DFT results

When the (100) surface of RhCo (I41/amd) (3.6 Å film) is calculated with DFT (LDA), the net moment is 1.4 μB per atom.
We ran DFT-r2SCAN on the (110) surface of Cr5Ir (P4/mmm) (8.0 Å film) (remark: doubtful) and found that its net moment is 0.5 μB per atom.
We ran DFT-r2SCAN on Au1 Co2 Zr3 (P4/mmm, #123) and found that its net moment is 0.4 μB per atom.
When a (11-20)-oriented surface of Co1 F6 Os1 (R-3, #148) (5.2 Å thick layer) is calculated with LDA+U, the net moment is 0.9 μB per atom.